Computed values

1. bare wurtzite ZnO(101̄0) after O → 2 Cl substitution at 1.5 nm⁻², recoil ejection of ZnCl from the surface, single trajectory, E_recoil = 6.541 eV, ZnCl with its bridging ligands kicked collectively along the outward normal, 2 Zn–O + 1 Zn–Cl + 2 Cl–Zn bonds to the surface, Zn depth 2.85 Å below the top atom, cell area 1.34 nm², 0 K, leaving fragment = kicked atoms + ligands still attached − any lost: r2SCAN molecular dynamics local magnetic moment of the ejected fragment (atomic spheres) at 15.69 fs 0.00 μB, local magnetic moment of the ejected fragment (atomic spheres) at 33.17 fs 0.00 μB, local magnetic moment of the ejected fragment (atomic spheres) at 51.17 fs 0.00 μB, local magnetic moment of the ejected fragment (atomic spheres) at 72.17 fs 0.00 μB, local magnetic moment of the ejected fragment (atomic spheres) at 99.17 fs 0.00 μB, local magnetic moment of the ejected fragment (atomic spheres) at 129.17 fs 0.00 μB
2. reaction Ru(Me-amd)2(CO)2* → Ru(Me-amd)(CO)2* + Me-amd* on Ru(0001) precovered with 5.0 CH3 per nm², 1.59 nm² cell, Me-amd: N,N'-dimethylacetamidinate: rev-vdW-DF2 (remark: this method missed its lab check on clean surfaces' barriers; any barrier to entering the layer is left out; DFT didn't follow the whole path) transition-state energy relative to the gas-phase reactant -1.55 eV
3. Nb on one top-plane Si site of the Si-terminated MnP-type RhSi(011) surface, lattice parameters b < a < c: r2SCAN+rVV10 on rescaled rev-vdW-DF2 geometries (remark: the same calculation in rev-vdW-DF2 missed its lab check on pure metals; reference state: a whole plane shifted sideways, so it may depend on the slab's size) E_seg (vs. equivalent site 4.2 Å deep, negative when this site is preferred) -0.31 eV
4. polar orthorhombic (Pca21) HfO₂ with Ce on 12.5% of the cation sites, (001) epitaxial film, -2% biaxial strain, alloy modeled by one Hf₂₈Ce₄O₆₄ SQS, polarization reversal of 32 formula units along the lowest path found without constraints: r2SCAN+rVV10 volume per cation at the transition state 33.34 Å^3, computed energy gap (at the transition state) 2.4 eV
5. amorphous oxide with a metal composition of In:Ga:Zn = 5:1:6, In atom (with a share of the trapped electrons; neighbours O at 2.15, 2.18, 2.20, 2.27 and 2.31 Å; nearest metal Zn at 2.62 Å; 2.53 Å from the defect) at interstitial H (charge -1; as a hydroxyl; nearest metals Ga at 2.4 Å, In at 2.5 Å, Ga at 2.5 Å, Zn at 2.6 Å and Zn at 2.6 Å): r2SCAN (remark: not checked against measurements; a learned potential made the glass; it may ionize in a larger cell; metals trap two of the electrons, and in HSE06 such forms are almost never as stable as charge +1; includes a lasting rearrangement of the glass; without the cell's charged background, about 0.2 eV higher per unit of positive charge; with the core hole its sign may differ) initial-state In 1s core-level binding energy shift relative to the In average in the defect-free film 0.21 eV, In 1s BE shift (initial state only, same atom, defective minus pristine) 0.05 eV
6. hafnium zirconate [Pc], defect pair of Ti replacing Hf and Sr replacing Hf, polar orthorhombic phase, Hf and Zr in alternate (001) planes, charge -1, spin 1/2, about C1 symmetry, nucleus: O with 1 O at 2.07 Å, 2 Zr at 2.15 to 2.40 Å and 2 Hf at 2.16 to 2.27 Å, 2.07 Å from the atom with the most spin: DD-PBE0 on HSE06 geometries (remark: this charge is never the stable one) ¹⁷O Fermi contact term -74.7 MHz, ¹⁷O dipolar hyperfine coupling T (A∥ = a_iso + 2T) -60.2 MHz, ¹⁷O nuclear quadrupole coupling e²Qq/h -5.67 MHz, integrated spin magnetization in the atom's Voronoi volume 0.365 electrons
7. H₂F₃⁻-induced Si–N scission of Si(OSiH₃)₃-NHSiH₃ (SiON cluster model) in water, microsolvated by 3 extra waters, 1 mol/L etchant, associative route: r2SCAN-D4/SMD//B3LYP-D4 (remark: this method missed its lab check; the change with temperature is unreliable; ωB97M-V's Si-N barriers are far below those from measured etch rates) per-bond log10 TST rate (rate in s⁻¹) for 1 M etchant at T = 80 °C 4.6
8. amorphous oxide with a metal composition of In:Ga:Zn = 1:1:4, O atom (bonded to 2 In and 2 Zn; 1.67 Å from the defect) at interstitial H (charge +1; as a hydroxyl; nearest metals Zn at 2.4 Å, Zn at 2.4 Å, Zn at 2.4 Å, Zn at 2.6 Å and In at 2.7 Å): HSE06 on r2SCAN geometries (remark: such values missed their lab check; a learned potential made the glass; includes a lasting rearrangement of the glass) ¹⁷O C_Q -1.90 MHz
9. indium segregated at the Cu(111)∥C-terminated 3C-SiC(1̄1̄1̄) coincidence interface, substituting on the most open Cu site, one solute atom per 0.72 nm², matched at 13:9 surface cells, rotated by 13.9°, SiC strained by -1.4% and -1.4%: r2SCAN (remark: not checked against measurements; an idealized interface, with no sites tried inside the SiC) segregation energy ΔE_seg from a bulk Cu substitutional site (negative if bound) -0.04 eV
10. ZrF₂* dissociation to ZrF* + F* on the (110) face of Al-terminated D0₂₃ (ZrAl3-type) ZrAl₃: rev-vdW-DF2 (remark: the saddle has no imaginary mode on a rigid slab) d(Zr–F) at the transition state for the bond being cleaved 3.91 Å, net Bader charge of the adsorbate at the transition state -0.31 e, ZPE difference between transition state and initial state -0.01 eV
11. Al₈As₇Sb [F4̄3m], Be replacing Al, ordered alloy, 16e site, 3 As + 1 Sb neighbours at a mean 2.49 Å: DD-RSH-CAM (remark: this method missed its lab check) highest stable charge state 0.00 e, lowest stable net charge -1 e
12. amorphous In-Ga-Zn oxide (In:Ga:Zn = 3:1:2), O atom (bonded to 2 In and 1 Ga; 3.63 Å from the defect) at interstitial H (charge -1; as a hydroxyl; nearest metals In at 2.5 Å, In at 2.6 Å, Zn at 2.6 Å, Zn at 2.7 Å and Zn at 2.7 Å): LAK on r2SCAN geometries (remark: such values missed their lab check; a learned potential made the glass; metals trap two of the electrons, and in HSE06 such forms are almost never as stable as charge +1; includes a lasting rearrangement of the glass) ¹⁷O C_Q 4.59 MHz
13. interstitial-type H defect near the boundary of non-crystalline Al₂O₃ on non-crystalline Si₃N₄, amorphous Si₃N₄ layer, 2.3 Å away from interface 2, bonded to 1 nitrogen when the charge is +1, and to 1 aluminum and 1 silicon when it is -1: HSE06 (remark: one site in one model; its depth differs with its charge; this method missed its lab check) Fermi level above the amorphous Si₃N₄ VBM at which charge states +1 and -1 have equal formation energy 1.97 eV, conduction band minimum of amorphous Si₃N₄ minus the (+1/-1) charge transition level 2.48 eV, Fermi level above the amorphous Al₂O₃ VBM at which charge states +1 and -1 have equal formation energy 4.10 eV, conduction band minimum of amorphous Al₂O₃ minus the (+1/-1) charge transition level 1.34 eV
14. slab model of the orthorhombic Pbcn ZrO₂ (010) surface (free-standing, 6 cation layers), indexed in a 5.0 × 5.6 × 5.2 Å basis, double-sided H₂O adsorption, 2 per side per 26 Å² cell: r2SCAN+rVV10 (remark: not checked against measurements; the Pbcn crystal isn't quite a minimum; it may have no barrier to the lower form; only metastable) relative change in interlayer spacing from the bulk value for cation layers 1 and 2 (layer 1 at the surface, mean of the two faces) 1.8 %, relative change in interlayer spacing from the bulk value for cation layers 2 and 3 (layer 1 at the surface, mean of the two faces) 1.0 %, relative change in interlayer spacing from the bulk value for cation layers 3 and 4 (layer 1 at the surface, mean of the two faces) 0.9 %
15. bare Al(111) slab, Sn atom (in C6H18N3Sn; bonded to 3 N, and to 2 Al of the surface) of reacted Sn(NMe2)4 (split into C6H18N3Sn (on Al) and C2H6N (on Al)), coverage 0.91 × 10¹⁴ cm⁻²: PBEsol ΔSCF on r2SCAN+rVV10 geometries (remark: its lab check passed, but had no case like this; its calibration, in a metal, may not carry over; other products may be lower) BE(Sn 3d5/2) relative to the Fermi edge with single-line experimental calibration 484.95 eV
16. polar o-ZrO₂ co-doped on the cation sublattice with Sr (6.25%) and Ta (12.5%), 0 GPa, one Zr₂₆Ta₄Sr₂O₆₄ quasirandom supercell, lowest of the unconstrained ferroelectric switching paths found, 32 formula units: r2SCAN+rVV10 volume per cation at the transition state 34.09 Å^3, computed energy gap (at the transition state) 4.1 eV
17. OH-covered a-SiO₂ with 4.1 OH sites per nm², reaction O-H* + O-B(OEt)2* → (O)2B(OEt)* + EtOH (later ligand exchange; following O-H* + B(OEt)3 → O-B(OEt)2* + EtOH; the grafted B is bonded to one O of the surface), A_cell = 1.45 nm²: HSE06-D3(BJ)//r2SCAN+rVV10 (remark: r2SCAN+rVV10 missed its lab check on barriers; one patch of a glass that a learned potential made) activation energy 1.04 eV, ΔE‡_rev (adsorbed products → TS) 0.34 eV, effective barrier with desorption included (largest climb from any state to a later one along the reaction path) 1.04 eV
18. InGaZnO4 [P2/m], Sn on In's site next to W on In's site, with its cations ordered, on the In site with 6 O neighbours at a mean 2.19 Å and the In site with 6 O neighbours at a mean 2.19 Å, net spin 1 μB at charge +3 and 2 μB at charge +2, in a metastable form at charge +2: r2SCAN (remark: the pair isn't bound at some charges; such energies were too low in their lab check) vertical optical transition energy for electron ionization at q = +2 1.13 eV, vertical photoluminescence energy for hole capture at charge +2 0.66 eV
19. a Si vacancy near the interface of Si4O5N2 on Si(001), 2.1 Å into the Si from interface 1, at a site bonded to 4 Si: r2SCAN (remark: one site in one model; a nearby site is lower; a lower state of another sort isn't counted; a broken-symmetry spin state; the same calculation in HSE06 missed its lab check) U_eff (q = +1) 0.18 eV, U_eff (q = 0) 0.62 eV, U_eff (q = -1) 0.56 eV
20. N vacancy complexed with added hydrogen near the interface of a Si₃N₄ film with its Si(001) substrate, within non-crystalline Si₃N₄, 0.3 Å from interface no. 1: r2SCAN (remark: one site in one model; the carrier is trapped on other atoms nearby; the defect moves or rebonds away from this site; includes a wider rearrangement of the stack; its depth differs with its charge; not checked against measurements) energy released on binding a free H atom, with the defect in charge state 0 both before and after 4.72 eV
21. Ir_1 on Pd(100): r2SCAN+rVV10 (remark: this method missed its lab check on metal adatoms; the slab's magnetism may be an artefact) E_b of the adatom relative to the free atom (negative = bound) -5.390 eV
22. the product complex of the gas-phase ligand exchange AlH(CH3)2 + SnCl4 → AlH(CH3)Cl + Sn(CH3)Cl3, singlet: ωB97X-D3(BJ) entropy difference ΔS vs. free reactants (298 K, 1 bar) -160.3 J/(mol K), internuclear distance R(Al–Cl) of the additional bond between the two reactant fragments 2.39 Å, bond order (Mayer) of the additional Al···Cl bonding interaction between the reactants 0.49, net Hirshfeld charge on the first reactant moiety 0.05 e
23. amorphous oxide with a metal composition of In:Ga:Zn = 3:1:1, O atom (bonded to 2 In and 2 Zn at 2.02 to 2.10 Å), pristine, quenched model 5: r2SCAN (remark: such values missed their lab check; a learned potential made the glass) ¹⁷O C_Q 2.21 MHz, asymmetry parameter η of the electric field gradient tensor 0.85
24. Ni substituted at Al sites of the Al₃Sc(111)/graphene bilayer coincidence interface, most compressed Al site substituted, 1 solute/0.87 nm², supercell of 3:16 surface cells, relative rotation 30°, strain in graphene 1.8% and 1.8%: r2SCAN+rVV10 (remark: not checked against measurements; an idealized interface, with no sites tried inside the graphene) solute segregation energy, referenced to a substitutional site in bulk Al₃Sc (negative values favour segregation) 0.53 eV
25. BN [F-43m], C on B's site next to interstitial H, charge 0, C3v symmetry, local vibrational mode: the 2nd highest of 2, a bend or wag of H across its bonds to C and N, 2-fold degenerate: r2SCAN harmonic vibrational frequency shift on substituting ¹³C for the defect's ¹²C -1.2 cm⁻¹
26. F atom migration along the coincidence-matched Rh(111)/TiN(111) heterointerface with N-terminated TiN, 16:13 lattice match, 13.9° rotation, strains of -0.4% and -0.4% in TiN: RPBE (remark: the same calculation in r2SCAN missed its lab check; an idealized interface) diffusion activation energy along [1̄01], including any defect formation 1.66 eV, diffusion activation energy along [12̄1], including any defect formation 1.66 eV
27. cubic gallium monoarsenide, defect pair of O replacing As and Mg replacing Ga, lowest-energy configuration for each charge state: r2SCAN relaxation volume ΔV_rel of the 0 charge state -10.5 Å^3, lowest (most negative or least positive) strain derivative of the formation energy among defect orientations, (001) biaxial tension, q = 0 41 meV/%, upper bound over defect orientations of the formation energy change per unit tensile biaxial strain in the (001) plane, defect charge 0 82 meV/%, lowest slope of formation energy vs. tensile strain among defect orientations, uniaxial stress along [110], charge 0 -7 meV/%, dE_f/dε for uniaxial stress ∥ [110] (ε > 0 in tension, q = 0, max. over orientations) 73 meV/%
28. aminated monoclinic HfO2(001), with 3.8 bridging NH2 and 3.8 bridging OH per nm², C atom (in C7H5CoO2; bonded to O and Co) of reacted CoCp(CO)2 (turned into C7H7CoNO2 (with NH2 from the slab, on Hf)), coverage 0.95 per nm²: HSE06 ΔSCF on r2SCAN+rVV10 geometries (remark: not checked against measurements; the surface is metastable, as it has a lower form; other products may be lower; less sure, as electrons probably drifted into a level that the hole pulls down) core-level C 1s binding-energy shift (relative to C bonded to O and Co in gaseous CoCp(CO)2) -2.24 eV
29. In-As acid-hydrolysis TS2 of the InAs cluster model In(OH)₂(H₂O)-AsH₂ with H₃O⁺ in water, 3 further explicit waters, etchant at 1 mol/L, hydrolysis; at this point: In-As breaks: B3LYP-D4/C-PCM magnitude of the unstable-mode frequency 42 cm⁻¹
30. the reaction CH* + O* → OH* + C* on Rh(100): optB88-vdW//rev-vdW-DF2 (remark: the same calculation in rev-vdW-DF2 missed its lab check) activation barrier with respect to the separately adsorbed reactants 1.72 eV
31. gaseous Rh(CO), name: carbonylrhodium: G0W0@ωB97X-D3(BJ)//ωB97X-D3(BJ) (remark: not checked against measurements) binding energy of occupied level 7 counted down from the HOMO, degenerate levels counted once 15.4 eV, binding energy of occupied level 8 counted down from the HOMO, degenerate levels counted once 18.6 eV, binding energy of occupied level 9 counted down from the HOMO, degenerate levels counted once 34.3 eV
32. F dopant at the O site of amorphous In-Zn-O with cation ratio In:Zn = 5:1, O site, original bond lengths 2.07 Å (Zn) and 2.16, 2.19, 2.33 Å (In), Fermi energy at the CBM, relative to ½F₂ and ½O₂: DD-PBE0 (remark: a learned potential made the glass; not checked against measurements; one site in one model; includes a lasting rearrangement of the glass) defect formation energy, q = +1 -1.35 eV